interstitial H at the Σ9 (221)[1-10] symmetric tilt grain boundary in diamond-cubic Si, most stable site, charge 0, one solute atom per 1.33 nm²
functional: r²SCAN
nearest Si neighbour distance from the H solute: 1.57 Å
Bader charge of solute H: -0.57 e
magnetic moment of the H solute (Hirshfeld): 0.11 μB
Voronoi atomic volume of segregated H: 17.9 Å³